Relaxed structures from a DFT study of N2O adsorbed on Mo(110) precovered with 1.1 PhMe per nm²

They can include metastable forms and reference structures, such as a clean host or a free molecule. Learned potentials proposed many of the starting structures, and made any amorphous part.

A slab (C14H16Mo100N2O), relaxed in rev-vdW-DF2 with the first 50 atoms held:
133
Lattice="13.6343 0 0 -4.5448 12.8545 0 0 0 25" pbc="T T F"
Mo 0 0 6
Mo 2.727 0 6
Mo 5.454 0 6
Mo 8.181 0 6
Mo 10.907 0 6
Mo -0.909 2.571 6
Mo 1.818 2.571 6
Mo 4.545 2.571 6
Mo 7.272 2.571 6
Mo 9.998 2.571 6
Mo -1.818 5.142 6
Mo 0.909 5.142 6
Mo 3.636 5.142 6
Mo 6.363 5.142 6
Mo 9.089 5.142 6
Mo -2.727 7.713 6
Mo 0 7.713 6
Mo 2.727 7.713 6
Mo 5.454 7.713 6
Mo 8.181 7.713 6
Mo -3.636 10.284 6
Mo -0.909 10.284 6
Mo 1.818 10.284 6
Mo 4.545 10.284 6
Mo 7.272 10.284 6
Mo 0.909 1.286 8.226
Mo 3.636 1.286 8.226
Mo 6.363 1.286 8.226
Mo 9.089 1.286 8.226
Mo 11.816 1.286 8.226
Mo 0 3.856 8.226
Mo 2.727 3.856 8.226
Mo 5.454 3.856 8.226
Mo 8.181 3.856 8.226
Mo 10.907 3.856 8.226
Mo -0.909 6.427 8.226
Mo 1.818 6.427 8.226
Mo 4.545 6.427 8.226
Mo 7.272 6.427 8.226
Mo 9.999 6.427 8.226
Mo -1.818 8.998 8.226
Mo 0.909 8.998 8.226
Mo 3.636 8.998 8.226
Mo 6.363 8.998 8.226
Mo 9.089 8.998 8.226
Mo -2.727 11.569 8.226
Mo 0 11.569 8.226
Mo 2.727 11.569 8.226
Mo 5.454 11.569 8.226
Mo 8.181 11.569 8.226
Mo 2.759 0.013 10.43
Mo 8.171 0.018 10.445
Mo 10.905 0.006 10.429
Mo -0.907 2.57 10.445
Mo 1.809 2.573 10.446
Mo 7.266 2.566 10.438
Mo 0.91 5.139 10.447
Mo 9.087 5.156 10.434
Mo 2.739 7.709 10.444
Mo 8.202 7.691 10.439
Mo -0.907 10.29 10.428
Mo 1.803 10.281 10.445
Mo 4.524 10.295 10.449
Mo 7.269 10.275 10.444
Mo 0.917 12.848 10.437
Mo 4.557 2.571 10.478
Mo 9.987 2.577 10.468
Mo 3.634 5.141 10.457
Mo 6.371 5.114 10.471
Mo 11.801 5.152 10.483
Mo 0.007 7.712 10.464
Mo 5.483 7.7 10.465
Mo 10.9 7.727 10.469
Mo -3.63 10.283 10.469
Mo -4.527 12.838 10.477
Mo 9.113 1.229 12.572
Mo 0.897 1.295 12.589
Mo 3.59 1.311 12.579
Mo 11.812 1.294 12.599
Mo 0.008 3.843 12.612
Mo 8.19 3.84 12.644
Mo 10.923 3.812 12.619
Mo 2.724 3.857 12.602
Mo 5.43 3.895 12.607
Mo -0.811 6.334 12.584
Mo 1.843 6.41 12.619
Mo 4.513 6.445 12.594
Mo -1.726 8.94 12.633
Mo 0.941 8.975 12.582
Mo 3.646 8.971 12.581
Mo 6.33 9.013 12.566
Mo 5.443 11.555 12.578
Mo 8.063 11.629 12.634
Mo 6.363 1.234 12.651
Mo 7.267 6.46 12.734
Mo 9.077 9.081 12.686
Mo -2.699 11.532 12.711
Mo 2.753 11.536 12.742
Mo 0.01 11.56 12.669
Mo 9.933 6.42 12.783
O 10.531 8.167 13.817
N 9.322 10.678 13.981
C 4.744 0.422 14.601
N -3.276 11.183 14.573
C 9.546 4.365 14.705
C 7.08 4.603 14.666
C 7.201 0.197 14.813
C 6.044 1.052 14.83
C 8.242 3.754 14.838
C 1.213 11.035 14.838
H 3.863 1.05 14.863
H 6.1 4.158 14.94
C 9.697 5.794 14.933
C 7.171 6.054 14.916
C 2.565 11.594 14.92
C 0.04 11.853 14.866
H 10.413 3.726 14.97
C 8.507 6.596 14.974
H 8.153 0.619 15.165
H 1.11 9.994 15.175
H 8.143 2.754 15.258
H 8.609 7.62 15.338
H -0.892 11.472 15.287
H 6.084 2.008 15.357
H 10.599 6.165 15.426
H 5.078 6.401 15.395
H 3.574 9.787 15.571
H 4.604 11.236 15.58
C 6.083 6.709 15.737
H 6.134 7.807 15.669
C 3.582 10.87 15.776
H 6.176 6.423 16.803
H 3.362 11.019 16.85

A slab (C14H16Mo100N2O), relaxed in rev-vdW-DF2 with the first 50 atoms held:
133
Lattice="13.6343 0 0 -4.5448 12.8545 0 0 0 25" pbc="T T F"
Mo 0 0 6
Mo 2.727 0 6
Mo 5.454 0 6
Mo 8.181 0 6
Mo 10.907 0 6
Mo -0.909 2.571 6
Mo 1.818 2.571 6
Mo 4.545 2.571 6
Mo 7.272 2.571 6
Mo 9.998 2.571 6
Mo -1.818 5.142 6
Mo 0.909 5.142 6
Mo 3.636 5.142 6
Mo 6.363 5.142 6
Mo 9.089 5.142 6
Mo -2.727 7.713 6
Mo 0 7.713 6
Mo 2.727 7.713 6
Mo 5.454 7.713 6
Mo 8.181 7.713 6
Mo -3.636 10.284 6
Mo -0.909 10.284 6
Mo 1.818 10.284 6
Mo 4.545 10.284 6
Mo 7.272 10.284 6
Mo 0.909 1.286 8.226
Mo 3.636 1.286 8.226
Mo 6.363 1.286 8.226
Mo 9.089 1.286 8.226
Mo 11.816 1.286 8.226
Mo 0 3.856 8.226
Mo 2.727 3.856 8.226
Mo 5.454 3.856 8.226
Mo 8.181 3.856 8.226
Mo 10.907 3.856 8.226
Mo -0.909 6.427 8.226
Mo 1.818 6.427 8.226
Mo 4.545 6.427 8.226
Mo 7.272 6.427 8.226
Mo 9.999 6.427 8.226
Mo -1.818 8.998 8.226
Mo 0.909 8.998 8.226
Mo 3.636 8.998 8.226
Mo 6.363 8.998 8.226
Mo 9.089 8.998 8.226
Mo -2.727 11.569 8.226
Mo 0 11.569 8.226
Mo 2.727 11.569 8.226
Mo 5.454 11.569 8.226
Mo 8.181 11.569 8.226
Mo 2.737 0.002 10.449
Mo 10.01 2.579 10.445
Mo 0.911 5.139 10.44
Mo 6.353 5.124 10.43
Mo -3.625 10.295 10.424
Mo 1.813 10.273 10.444
Mo 3.642 12.848 10.437
Mo 10.901 0.017 10.455
Mo 1.8 2.571 10.457
Mo 4.522 2.585 10.458
Mo 7.285 2.559 10.464
Mo 12.726 2.554 10.452
Mo -1.806 5.132 10.469
Mo 9.085 5.144 10.475
Mo 3.625 5.161 10.459
Mo 0.007 7.706 10.466
Mo 2.74 7.722 10.45
Mo 5.459 7.7 10.483
Mo 8.172 7.716 10.463
Mo 10.894 7.715 10.468
Mo -0.906 10.282 10.454
Mo 4.533 10.277 10.459
Mo 7.263 10.293 10.49
Mo -4.536 12.853 10.468
Mo 0.923 12.851 10.46
Mo 0.95 1.272 12.587
Mo 3.659 1.253 12.593
Mo 6.318 1.312 12.604
Mo 11.826 1.283 12.579
Mo 8.183 3.842 12.583
Mo 10.9 3.843 12.579
Mo 5.488 3.855 12.572
Mo 4.537 6.399 12.584
Mo 7.263 6.397 12.63
Mo -0.96 6.462 12.62
Mo -1.799 9.012 12.587
Mo 0.903 9.011 12.577
Mo 3.634 8.99 12.58
Mo 9.114 9.013 12.623
Mo -2.724 11.551 12.592
Mo -0.008 11.578 12.583
Mo 8.223 11.587 12.568
Mo 9.081 1.258 12.693
Mo 2.758 3.831 12.745
Mo 0.02 3.855 12.683
Mo 1.806 6.42 12.675
Mo 10.051 6.384 12.675
Mo 6.345 8.986 12.692
Mo 5.487 11.548 12.738
Mo 2.743 11.571 12.681
N 8.631 7.388 13.862
N 7.52 8.254 14.298
C 7.53 0.492 14.595
C 0.238 5.617 14.624
C 9.971 0.262 14.838
C 1.276 3.377 14.838
C 2.7 5.413 14.809
H 6.647 1.12 14.865
C 8.823 1.137 14.876
C 2.62 3.953 14.925
C 0.089 4.186 14.866
H -0.649 6.237 14.892
C 1.531 6.25 14.856
C 3.973 11.094 14.886
C 5.302 11.669 14.931
C 2.805 11.917 14.867
H 3.647 5.858 15.148
H 10.928 0.684 15.177
H 1.184 2.339 15.185
H 3.874 10.055 15.224
H -0.816 3.804 15.341
H 1.583 7.23 15.333
H 1.881 11.562 15.328
H 8.082 3.112 15.39
H 6.104 11.091 15.399
O 7.354 8.475 15.51
H 3.643 2.163 15.6
H 9.836 2.901 15.621
H 4.661 3.621 15.578
C 8.862 2.395 15.707
C 3.644 3.249 15.787
H 8.686 2.162 16.775
H 3.429 3.416 16.86

A slab (C14H16Mo100N2O), relaxed in rev-vdW-DF2 with the first 50 atoms held:
133
Lattice="13.6343 0 0 -4.5448 12.8545 0 0 0 25" pbc="T T F"
Mo 0 0 6
Mo 2.727 0 6
Mo 5.454 0 6
Mo 8.181 0 6
Mo 10.907 0 6
Mo -0.909 2.571 6
Mo 1.818 2.571 6
Mo 4.545 2.571 6
Mo 7.272 2.571 6
Mo 9.998 2.571 6
Mo -1.818 5.142 6
Mo 0.909 5.142 6
Mo 3.636 5.142 6
Mo 6.363 5.142 6
Mo 9.089 5.142 6
Mo -2.727 7.713 6
Mo 0 7.713 6
Mo 2.727 7.713 6
Mo 5.454 7.713 6
Mo 8.181 7.713 6
Mo -3.636 10.284 6
Mo -0.909 10.284 6
Mo 1.818 10.284 6
Mo 4.545 10.284 6
Mo 7.272 10.284 6
Mo 0.909 1.286 8.226
Mo 3.636 1.286 8.226
Mo 6.363 1.286 8.226
Mo 9.089 1.286 8.226
Mo 11.816 1.286 8.226
Mo 0 3.856 8.226
Mo 2.727 3.856 8.226
Mo 5.454 3.856 8.226
Mo 8.181 3.856 8.226
Mo 10.907 3.856 8.226
Mo -0.909 6.427 8.226
Mo 1.818 6.427 8.226
Mo 4.545 6.427 8.226
Mo 7.272 6.427 8.226
Mo 9.999 6.427 8.226
Mo -1.818 8.998 8.226
Mo 0.909 8.998 8.226
Mo 3.636 8.998 8.226
Mo 6.363 8.998 8.226
Mo 9.089 8.998 8.226
Mo -2.727 11.569 8.226
Mo 0 11.569 8.226
Mo 2.727 11.569 8.226
Mo 5.454 11.569 8.226
Mo 8.181 11.569 8.226
Mo 12.726 2.566 10.44
Mo 0.909 5.141 10.434
Mo 6.367 5.138 10.446
Mo 9.085 5.145 10.446
Mo 2.727 7.718 10.438
Mo -3.63 10.286 10.447
Mo 4.552 10.295 10.447
Mo 6.356 12.844 10.448
Mo 0.903 12.852 10.447
Mo 2.706 0.012 10.459
Mo 8.175 0.004 10.47
Mo 13.615 0.001 10.451
Mo 1.811 2.592 10.458
Mo 4.55 2.566 10.452
Mo 7.273 2.572 10.454
Mo 10.007 2.567 10.47
Mo -1.809 5.141 10.478
Mo 3.627 5.142 10.477
Mo 0.007 7.691 10.457
Mo 5.446 7.717 10.469
Mo 8.18 7.712 10.454
Mo 10.902 7.718 10.452
Mo -0.888 10.272 10.459
Mo 1.837 10.283 10.45
Mo 7.277 10.279 10.47
Mo 3.669 1.268 12.584
Mo 6.362 1.293 12.61
Mo 9.071 1.289 12.588
Mo 2.758 3.818 12.583
Mo 5.465 3.853 12.605
Mo 8.178 3.854 12.604
Mo 10.857 3.902 12.611
Mo 4.596 6.381 12.609
Mo 7.274 6.43 12.604
Mo 9.987 6.43 12.605
Mo -0.939 6.466 12.584
Mo -1.851 9.016 12.584
Mo 6.381 8.995 12.587
Mo 9.091 8.991 12.61
Mo -2.719 11.554 12.583
Mo -0.009 11.584 12.583
Mo 2.706 11.581 12.585
Mo 5.454 11.569 12.574
Mo 8.201 11.558 12.585
Mo 0.93 1.263 12.74
Mo 11.83 1.29 12.686
Mo 0 3.838 12.663
Mo 1.818 6.446 12.66
Mo 0.887 9.022 12.739
Mo 3.621 8.994 12.681
C 12.078 3.077 14.622
C 3.374 7.205 14.616
C 13.089 0.824 14.845
C 0.904 2.839 14.803
C -0.253 3.696 14.848
C 2.071 6.586 14.841
C 0.914 7.442 14.795
C 2.364 9.457 14.837
C 0.806 1.381 14.924
C 11.913 1.648 14.869
H 11.202 3.709 14.893
H 4.251 6.573 14.884
C 3.54 8.633 14.862
C 1.013 8.9 14.92
H 1.862 3.265 15.137
H -0.043 7.016 15.131
H 2.469 10.493 15.186
H 8.441 12.642 15.193
H 10.998 1.277 15.334
H -0.193 4.672 15.333
H 2.011 5.611 15.331
H 4.453 9.003 15.333
H 2.853 1.015 15.545
H -1.028 9.263 15.563
H 0.012 10.704 15.591
H -2.731 12.428 15.573
C 1.833 0.659 15.768
C -0.006 9.617 15.777
H 1.637 0.82 16.844
H 0.199 9.447 16.852
O 11.668 3.612 18.221
N 12.536 2.818 18.394
N -0.269 2.06 18.56

A slab (C14H16Mo100N2O), relaxed in rev-vdW-DF2 with the first 50 atoms held:
133
Lattice="13.6343 0 0 -4.5448 12.8545 0 0 0 25" pbc="T T F"
Mo 0 0 6
Mo 2.727 0 6
Mo 5.454 0 6
Mo 8.181 0 6
Mo 10.907 0 6
Mo -0.909 2.571 6
Mo 1.818 2.571 6
Mo 4.545 2.571 6
Mo 7.272 2.571 6
Mo 9.998 2.571 6
Mo -1.818 5.142 6
Mo 0.909 5.142 6
Mo 3.636 5.142 6
Mo 6.363 5.142 6
Mo 9.089 5.142 6
Mo -2.727 7.713 6
Mo 0 7.713 6
Mo 2.727 7.713 6
Mo 5.454 7.713 6
Mo 8.181 7.713 6
Mo -3.636 10.284 6
Mo -0.909 10.284 6
Mo 1.818 10.284 6
Mo 4.545 10.284 6
Mo 7.272 10.284 6
Mo 0.909 1.286 8.226
Mo 3.636 1.286 8.226
Mo 6.363 1.286 8.226
Mo 9.089 1.286 8.226
Mo 11.816 1.286 8.226
Mo 0 3.856 8.226
Mo 2.727 3.856 8.226
Mo 5.454 3.856 8.226
Mo 8.181 3.856 8.226
Mo 10.907 3.856 8.226
Mo -0.909 6.427 8.226
Mo 1.818 6.427 8.226
Mo 4.545 6.427 8.226
Mo 7.272 6.427 8.226
Mo 9.999 6.427 8.226
Mo -1.818 8.998 8.226
Mo 0.909 8.998 8.226
Mo 3.636 8.998 8.226
Mo 6.363 8.998 8.226
Mo 9.089 8.998 8.226
Mo -2.727 11.569 8.226
Mo 0 11.569 8.226
Mo 2.727 11.569 8.226
Mo 5.454 11.569 8.226
Mo 8.181 11.569 8.226
Mo 10.907 0 10.432
Mo -0.903 2.572 10.44
Mo 4.544 2.565 10.447
Mo 7.265 2.574 10.448
Mo 9.085 5.144 10.444
Mo 0.917 5.153 10.449
Mo 2.72 7.704 10.448
Mo 8.187 7.709 10.444
Mo -0.908 10.29 10.445
Mo 4.542 10.283 10.441
Mo 2.709 0.017 10.46
Mo 8.201 0 10.461
Mo 13.614 -0.001 10.457
Mo 1.812 2.588 10.453
Mo 10.001 2.562 10.475
Mo -1.811 5.135 10.47
Mo 3.643 5.137 10.471
Mo 6.364 5.142 10.452
Mo -2.727 7.712 10.452
Mo -0.005 7.719 10.47
Mo 5.447 7.721 10.47
Mo -3.63 10.281 10.45
Mo 1.826 10.268 10.453
Mo 7.268 10.293 10.478
Mo 0.924 12.841 10.458
Mo 3.657 1.284 12.586
Mo 6.342 1.313 12.584
Mo 9.048 1.305 12.579
Mo 2.746 3.84 12.587
Mo 5.463 3.857 12.609
Mo 8.174 3.867 12.604
Mo 10.848 3.893 12.609
Mo -0.919 6.446 12.588
Mo 1.815 6.428 12.57
Mo 4.556 6.411 12.59
Mo 7.275 6.423 12.601
Mo 10.002 6.432 12.604
Mo -1.828 9 12.608
Mo 0.891 9.011 12.586
Mo 6.43 8.956 12.605
Mo 9.099 8.988 12.606
Mo -2.702 11.547 12.587
Mo 8.223 11.549 12.582
Mo -0.019 11.571 12.582
Mo 0.937 1.267 12.742
Mo 11.835 1.289 12.657
Mo 0.003 3.845 12.684
Mo 3.639 9.015 12.689
Mo 2.692 11.588 12.732
Mo 5.434 11.568 12.666
C 12.034 3.024 14.612
C 5.214 9.801 14.579
C 13.07 0.781 14.807
C 11.879 1.589 14.84
C 0.858 2.815 14.844
H 6.106 9.184 14.845
C 2.773 9.997 14.837
C 0.779 1.355 14.927
H 11.145 3.642 14.876
C -0.309 3.651 14.868
C 3.932 9.138 14.871
C 5.381 11.232 14.855
C 2.884 11.445 14.926
C 4.203 12.041 14.885
H 8.44 12.591 15.14
H 8.828 0.223 15.231
H 1.802 3.256 15.192
H 1.824 9.566 15.182
H 10.974 1.212 15.319
H -0.262 4.637 15.334
H 6.299 11.587 15.33
H 4.694 7.169 15.378
H 2.072 12.006 15.394
H 2.815 1 15.586
H 2.939 7.369 15.622
H -2.752 12.402 15.57
C 3.911 7.879 15.702
C 1.795 0.63 15.781
H 4.094 8.112 16.769
H 1.573 0.774 16.855
N 10.783 1.139 18.137
N 11.888 1.206 18.388
O 13.046 1.269 18.648
